crystal	symmetry	system	method	remark	result
BePb3S4	P-43m	on the lattice of BeCd3S4	vdW-DF2	-	DOS near E$_F$ (about ±0.2 eV) 0.163 states/eV per atom
Fe5Co6Ga	Immm	-	HSE06	doubtful: it includes the strain energy of another functional's geometry	formation energy per atom -0.4 eV atom⁻¹
AlMo$_3$	Immm	-	LAK	-	DOS near E$_F$ (about ±0.2 eV) 0.689 states/eV per atom; average Fermi velocity 4.025 10⁵ m/s
Sc$_2$YAlN$_4$	P4mm	-	HSE06	-	formation energy per atom -1.7 eV atom⁻¹